Simulation summary

Compound, Case, Theory, Remark, Log10 of the rate constant of molecular desorption in s⁻¹ (150 °C), Log10 of the rate constant of molecular desorption in s⁻¹ (250 °C)
methylated amorphous SiO2 with 2.8 Si-CH3/nm² and 1.4 OH/nm² (model of SiOCH), "tricarbonyl(trimethylenemethane)ruthenium adsorbed on a full inhibitor layer of (dimethylamino)trimethylsilane (bound by SiMe3(NMe2) + H* → SiC3H9* + C2H7N; 0.7 per nm²), supercell area of 1.45 nm²", transition-state theory on HSE06-D3(BJ)//r2SCAN+rVV10, not checked against measurements; one patch of a glass that a learned potential made; the slab may have a lower form; with estimated vibrations, 11.5, 12.6